intermetallic Mg$_4$VRh$_5$ (P4/mmm)
functional: r2SCAN
bare conduction-electron plasma energy E$_p$: 4.25 eV
smallest principal value of unscreened ħω_p: 3.02 eV
lowest plasmon energy ħω_pl: 7.85 eV
plasmonic figure of merit −ε′/ε″ at 633 nm: 0.20
absorptance averaged over the solar spectrum in the opaque limit: 37 %
VLT (10 nm film): 24 %

intermetallic Au$_2$ZnBi (P2$_1$/m)
functional: r2SCAN
bare conduction-electron plasma energy E$_p$: 6.18 eV
smallest principal value of unscreened ħω_p: 5.83 eV
lowest plasmon energy ħω_pl: 11.44 eV
plasmonic figure of merit −ε′/ε″ at 633 nm: 0.51
absorptance averaged over the solar spectrum in the opaque limit: 28 %
VLT (10 nm film): 18 %

lanthanum palladium telluride (La$_5$PdTe$_4$) (I4/mmm)
functional: r2SCAN+rVV10
bare conduction-electron plasma energy E$_p$: 2.65 eV
smallest principal value of unscreened ħω_p: 2.46 eV
lowest plasmon energy ħω_pl: 11.50 eV
absorptance averaged over the solar spectrum in the opaque limit: 59 %
VLT (10 nm film): 62 %
energy width ΔE of the hyperbolic window: 0.00 eV

BaSrPtAl (R3m)
functional: r2SCAN+rVV10
bare conduction-electron plasma energy E$_p$: 2.86 eV
smallest principal value of unscreened ħω_p: 1.83 eV
lowest plasmon energy ħω_pl: 6.71 eV
plasmonic figure of merit −ε′/ε″ at 633 nm: 0.84
absorptance averaged over the solar spectrum in the opaque limit: 41 %
VLT (10 nm film): 48 %

barium copper silicide (BaCu$_9$Si$_4$) (I4/mcm)
functional: r2SCAN
bare conduction-electron plasma energy E$_p$: 3.15 eV
smallest principal value of unscreened ħω_p: 2.35 eV
lowest plasmon energy ħω_pl: 15.87 eV
absorptance averaged over the solar spectrum in the opaque limit: 42 %
VLT (10 nm film): 18 %
energy width ΔE of the hyperbolic window: 0.00 eV

intermetallic CaAg$_2$Zn (Cmcm)
functional: r2SCAN
bare conduction-electron plasma energy E$_p$: 5.13 eV
smallest principal value of unscreened ħω_p: 4.84 eV
lowest plasmon energy ħω_pl: 8.22 eV
plasmonic figure of merit −ε′/ε″ at 633 nm: 1.8
absorptance averaged over the solar spectrum in the opaque limit: 21 %
VLT (10 nm film): 40 %

YMn₃B₂ (P6/mmm, #191)
functional: r2SCAN
bare conduction-electron plasma energy E$_p$: 3.69 eV
smallest principal value of unscreened ħω_p: 2.65 eV
lowest plasmon energy ħω_pl: 13.75 eV
absorptance averaged over the solar spectrum in the opaque limit: 47 %
VLT (10 nm film): 26 %
energy width ΔE of the hyperbolic window: 0.00 eV

intermetallic HfCu$_6$Al$_6$ (Immm)
functional: r2SCAN
bare conduction-electron plasma energy E$_p$: 5.15 eV
smallest principal value of unscreened ħω_p: 4.74 eV
lowest plasmon energy ħω_pl: 17.19 eV
plasmonic figure of merit −ε′/ε″ at 633 nm: 0.09
absorptance averaged over the solar spectrum in the opaque limit: 38 %
VLT (10 nm film): 21 %